First-principles data

We ran DFT-PBEsol on monoclinic GeSi2P4 in P21/m and found that its mean distance between the phosphorus site and the 3 closest atoms is 2.285 Å.
We ran DFT-PBEsol on SiGe2P4 in P21/m and found that its mean distance between the phosphorus site and the 3 closest atoms is 2.320 Å.